Calculated properties

[HSE06] N on Si's site near the interface of SiO2 on Si0.75Ge0.25(001) strained to Si, 3.8 Å into the Si0.75Ge0.25 from interface 1 (remark: one site in one model; one charge is only metastable; this method missed its lab check): transition level above valence band of Si0.75Ge0.25 (+1/0) = -0.19 eV
[r²SCAN] Ge vacancy near the interface of HfO₂/SiO₂ on Si₀.₇₅Ge₀.₂₅(001) strained in-plane to Si, depth 7.3 Å into Si₀.₇₅Ge₀.₂₅ from interface 4 (bottom Si₀.₇₅Ge₀.₂₅(001)/SiO₂ interface), bonded to 1 Ge and 3 Si (remark: one site in one model; one charge is only metastable; a nearby site is lower; a lower state of another sort isn't counted; the defect moves or rebonds away from this site; not converged with the cell's size; the same calculation in HSE06 missed its lab check): transition level above valence band of Si0.75Ge0.25 (+1/0) = -0.17 eV